Computed values

| Crystal | Space group | System | Theory | Remark | Result |
|---|---|---|---|---|---|
| Hf2 Ni3 V1 | #166 | - | MVS | - | D(E) averaged from about 0.2 eV below to about 0.2 eV above EF 1.042 states/eV per atom |
| Co1 Ni6 Pt1 | #187 | - | EAM (force field) | - | single-crystal elastic constant C44 58.77 GPa; ν_VRH 0.333; polycrystalline longitudinal sound velocity 4.999 km s⁻¹; vt (polycrystal) 2.499 km s⁻¹; Debye temperature ΘD from the average sound velocity 373.8 K |
| Cd1 Mg1 O4 Sn2 | #25 | - | rev-vdW-DF2 | without LO-TO splitting | highest optical phonon frequency at Γ 585 cm⁻¹ |
| AlO (aluminum monoxide) | #44 | on the lattice of GaO | HSE06 | - | Debye temperature ΘD from the average sound velocity 621.0 K |
| Al3 As2 In1 N2 | #160 | - | vdW-DF2 | - | enthalpy of formation -0.60 eV/atom |
| Ge3 Ni1 Pd3 Ti2 | #38 | - | optB88-vdW | - | D(E) averaged from about 0.2 eV below to about 0.2 eV above EF 0.947 states/eV per atom |
| BaLaFe2O6 | P4/mmm | - | r²SCAN | - | total magnetic moment per atom 0.85 μB per atom |
| Co1 Ge3 Ni4 Y2 | #115 | - | r²SCAN | doubtful | total magnetic moment per atom 0.24 μB per atom |
| TiOF2 (titanium oxyfluoride) | #65 | on the lattice of NbOF2 | PBEsol | - | single-crystal elastic constant C44 46.55 GPa |
| Sr3Ni2O5 | Cmmm | - | PBEsol | - | D(E) averaged from about 0.2 eV below to about 0.2 eV above EF 0.584 states/eV per atom; spin polarization near the Fermi level -54.51 %; highest spin magnetic moment among all atomic sites 0.294 μB |
| Hg2 Se1 Te2 Zn1 | #156 | - | PBEsol | - | lowest q = 0 optical phonon frequency ν_opt (minus sign if imaginary) 19.65 cm⁻¹; reflectivity at 589 nm 37.46 %; refractive index at 589 nm 3.411; optical constant k at λ = 589 nm 1.536; refractive index at 193 nm 1.482; optical constant k at λ = 193 nm 2.147 |
| Ir3 W2 Zn1 | #123 | - | r²SCAN | - | reflectivity at 589 nm 57.96 %; refractive index at 589 nm 4.370; optical constant k at λ = 589 nm 3.570; refractive index at 193 nm 1.490; optical constant k at λ = 193 nm 2.532 |
| Al1 B3 N4 | #44 | - | GFN1-xTB (tight binding) | doubtful: it relaxed to a cell whose proportions differ from the given one's by over 8% | harmonic average of the effective mass of holes over crystal directions 1.353 mₑ |
| stishovite (silica) | #136 | - | RPA@r2SCAN | - | energy difference ΔE with respect to the Pa-3 phase -384.8 meV per atom |
| Al3 Mn2 Ru1 | #123 | - | r²SCAN | - | total magnetic moment per atom 1.04 μB per atom |
| Mo2 O12 Y5 | #12 | +3% uniaxial strain along [100], other dimensions held | r²SCAN | - | mean nearest-neighbour (NN) spacing 2.122 Å; shortest Mo–X distance (X in the first shell) 1.935 Å; longest center-to-vertex distance in the Mo coordination polyhedron 2.119 Å |